crystal & symmetry & system & functional & remark & defect formation enthalpy ΔH_f [eV] \\
\hline
Hf2S4Se2Zr & - & neutral Vac(Zr) in a sheet, 36-site supercell, all Δμ = 0 relative to the elemental phases & DFT (PBEsol) & - & 7.45 \\
B3Ca4LuO10 & Cm & neutral Vac(O) (site 5 of 6), 36-site supercell, all Δμ = 0 relative to the elemental phases & PBEsol+D3(BJ) & doubtful: it includes the strain energy of another functional's geometry & 6.55 \\
InGa6AlN8 & F-43m & neutral N vacancy (next to 3 Ga and 1 In), 32-atom cell, from the pure elements & DFT (PBEsol) & - & 2.59 \\
AgBaBi & P-6m2 & neutral Vac(Bi), 24-site supercell, all Δμ = 0 relative to the elemental phases & r2SCAN+SOC & doubtful: it includes the strain energy of another functional's geometry & 2.82 \\